DFT results

| Crystal | Space group | Case | Theory | Remark | Result |
|---|---|---|---|---|---|
| carbon (C) | - | 2D sheet, uniaxial strain εyy = +0.5%, y in-plane and ⊥ shortest lattice vector | PW91 | doubtful: the k-mesh, or the interpolation on it, may be too coarse; without LO-TO splitting | highest Γ-point phonon frequency 1594 cm^-1 |
| Nb6AlSb | Pm-3, #200 | +1.5% uniaxial deformation along [111], cell otherwise fixed | DFT (PBE) | - | avg. NN distance rNN 2.673 Å; shortest bond length from Sb to its first coordination sphere 2.960 Å; largest Sb–ligand distance in the first coordination shell 2.960 Å |